amorphous-phase InGaZnO4, Zn atom (bonded to 4 O; to 5 O without the defect; 2.27 Å from the defect) at an O vacancy (charge 0; the missing O was bonded to 1 In and 2 Zn; nearest metals Zn at 1.9 Å, In at 1.9 Å, Zn at 2.3 Å, Ga at 2.8 Å and Ga at 3.0 Å) by DFT (r2SCAN) (remark: such values missed their lab check; a learned potential made the glass) => C_Q (e²qQ/h) of ⁶⁷Zn -15.0 MHz, asymmetry parameter of the nuclear quadrupole interaction 0.68